Computed values

formula, case, theory, remark, result
O vacancy in the vicinity of the a-InGaZnO4/a-SiO2 interface (model no. 2), "5.7 Å into the amorphous SiO2 from interface 2, at a site bonded to 2 Si", hybrid DFT (HSE06), one site in one model; a metastable level; not converged with the cell's size; this method missed its lab check, thermodynamic charge-state transition energy (+1/0) measured from the valence band top of amorphous InGaZnO4 2.34 eV; conduction band minimum of amorphous InGaZnO4 minus the (+1/0) charge transition level 0.28 eV; thermodynamic charge-state transition energy (+1/0) measured from the valence band top of amorphous SiO2 3.38 eV; conduction band minimum of amorphous SiO2 minus the (+1/0) charge transition level 4.09 eV
near-interface oxygen vacancy in a-HfO2/a-InGaZnO4, 6.3 Å into the amorphous InGaZnO4 from interface 1, HISS, one site in one model; a metastable level in HSE06; includes a wider rearrangement of the stack; the same calculation in HSE06 missed its lab check, thermodynamic charge-state transition energy (+1/0) measured from the valence band top of amorphous InGaZnO4 2.11 eV
substitutional N on an O site near the amorphous Al2O3/amorphous InGaZnO4 interface, 6.5 Å into the amorphous InGaZnO4 from interface 1, HISS, one site in one model; includes a wider rearrangement of the stack; the same calculation in HSE06 missed its lab check, thermodynamic charge-state transition energy (+4/+3) measured from the valence band top of amorphous InGaZnO4 1.13 eV; thermodynamic charge-state transition energy (+3/+2) measured from the valence band top of amorphous InGaZnO4 2.51 eV